| Formula | Case | Method | Remark | Result |
|---|---|---|---|---|
| α-cristobalite SiO2(101) with 4.9 single silanols per nm² | reaction O-WF5* + H2O2 → O-WF4(OOH)* + HF (co-reactant's ligand exchange; following O-H* + WF6 → O-WF5* + HF; the grafted W is bonded to one O of the surface), 1.63 nm² cell | transition-state theory on RPBE//r²SCAN+rVV10 | r2SCAN+rVV10 missed its lab check on barriers; a lower path may exist; the products lie above the transition state | log10 of the rate constant of crossing the barrier in s⁻¹ (from the adsorbed state, 300 °C) -0.2; log10 of the rate constant of crossing the barrier in s⁻¹ (from the adsorbed state, 400 °C) 1.4 |
| stepped silicon (001)-(2×1) surface, rebonded SB edge structure, all other surface sites capped by H | reaction GeH3CH3(g) → GeH2CH3* + H* (dissociative adsorption) at two neighbouring rebonded atoms at a step's foot (bare Si and bare Si), 4.73 nm² supercell | transition-state theory on rev-vdW-DF2//r²SCAN+rVV10 | r2SCAN+rVV10 missed its lab check on barriers | log10 of the rate constant of crossing the barrier in s⁻¹ (from the adsorbed state, 1000 °C) 12.1 |
| otherwise Cl-passivated Si(001)-2×1 surface | reaction Cl* + H* → HCl(g) (recombinative desorption) at the two atoms of one dimer (Ge-Cl and Ge-H), 2.36 nm² supercell | transition-state theory on ωB97M-V//r²SCAN+rVV10 | r2SCAN+rVV10 missed its lab check on barriers; the products lie above the transition state | log10 of the rate constant of crossing the barrier in s⁻¹ (400 °C) -0.9; log10 of the rate constant of crossing the barrier in s⁻¹ (600 °C) 2.3; log10 of the rate constant of crossing the barrier in s⁻¹ (800 °C) 4.3; log10 of the rate constant of crossing the barrier in s⁻¹ (1000 °C) 5.7 |